W2Ni3Si [P63/mmc, no. 194] | r²SCAN | mean atomic volume 12.0 Å³ per atom
PtTh2H3O2 [Immm, no. 71] | r2SCAN+rVV10 | mean atomic volume 12.5 Å³ per atom
Cu2Be2O5 [P21, no. 4] | r²SCAN | mean atomic volume 8.9 Å³ per atom
Al3CO2 [P1, no. 1] | r2SCAN+rVV10 | mean atomic volume 10.3 Å³ per atom
YBiIn2O6 [Pbcm, no. 57] | r2SCAN+rVV10 | mean atomic volume 13.8 Å³ per atom
AgSbTe3 [C2] | r2SCAN+rVV10 | mean atomic volume 30.3 Å³ per atom
La2TiWS6 [P21, no. 4] | r2SCAN+rVV10 | mean atomic volume 19.8 Å³ per atom
ZrB6 [R-3m, no. 166], spin-restricted | r²SCAN | mean atomic volume 8.5 Å³ per atom
BaMnFeS4 [C2/m, no. 12] | r²SCAN | mean atomic volume 24.6 Å³ per atom
Al2HfSe5 [C2/m, no. 12] | r2SCAN+rVV10 | mean atomic volume 25.1 Å³ per atom
MgV3O8 [P21/c, no. 14] | r2SCAN+U | mean atomic volume 12.4 Å³ per atom
Sr5As2S2 [C2/m] | r²SCAN | mean atomic volume 33.9 Å³ per atom